Interstitial N next to Al at the Ga position in GaN (gallium nitride) (charge 0, spin 1/2, about C1 symmetry, nucleus: Ga with 4 N at 1.91 to 1.95 Å, 5.38 Å from the atom with the most spin) was studied in r²SCAN on HSE06 geometries (remark: the isotropic part lacks core polarization; in a test radical the isotropic part was over 25% off the all-electron value), where its isotropic hyperfine parameter a(⁶⁹Ga) equals 9.86 MHz and its Ga-69 dipolar hyperfine constant A_dip (A∥ = A_iso + 2A_dip) equals 1.14 MHz.
F on O's site next to N on O's site in beta-Ga2O3 (C2/m) (charge +1, spin 1/2, on the O site with 3 Ga at a mean 1.91 Å and the O site with 3 Ga at a mean 1.87 Å, about C1 symmetry, nucleus: Ga with 3 O at 1.83 to 1.86 Å and 1 N at 1.90 Å, 1.9 Å from the atom with the most spin) was studied in PBEsol on HSE06 geometries (remark: the isotropic part lacks core polarization), where its isotropic hyperfine parameter a(⁶⁹Ga) equals -108 MHz and its Ga-69 dipolar hyperfine constant A_dip (A∥ = A_iso + 2A_dip) equals 2.55 MHz.
Fe at the Ga position in InGaZnO4 (indium gallium zinc oxide) (P2/m, No. 10) (Ga and Zn ordered in rows, charge +1, spin 2, about Cs symmetry, nucleus: Ga with 5 O at 1.87 to 2.15 Å, 3.32 Å from the atom with the most spin, mean of 2 alike) was studied in DD-PBE0 on HSE06 geometries (remark: the isotropic part lacks core polarization), where its isotropic hyperfine parameter a(⁶⁹Ga) equals 7.64 MHz and its Ga-69 dipolar hyperfine constant A_dip (A∥ = A_iso + 2A_dip) equals 0.89 MHz.